Formula, System, Method, Remark, ¹⁷O a_iso [MHz], ¹⁷O HFC tensor principal value of least magnitude [MHz], ¹⁷O hyperfine coupling Ayy (intermediate-magnitude principal value) [MHz], Largest-magnitude principal value of the ¹⁷O hyperfine tensor [MHz]
amorphous InGaZnO4 quenched at 3 K/ps, "O atom (neighbours Zn at 2.05 Å (which has 4 O), In at 2.13 Å (5 O), In at 2.18 Å (5 O), In at 2.27 Å (4 O); 2.99 Å from the defect) at an O vacancy (charge +1; the missing O was bonded to 3 In; nearest metals In at 2.1 Å, In at 2.2 Å, In at 2.3 Å, Zn at 2.9 Å and Ga at 3.4 Å)", DFT-r2SCAN, not checked against measurements; a learned potential made the glass; this form is never the stable one in HSE06, -120, -107, -107, -145